Computed values

When a H interstitial defect in divanadium nitride (space group No. 162) (alternative low-energy configuration, H coordinated to 6 V and 2 N, 1.96 Å from the closest V site of the defect-free lattice) is calculated with r²SCAN, the shortest H-V distance is 1.97 Å and the shortest H-N distance is 2.31 Å.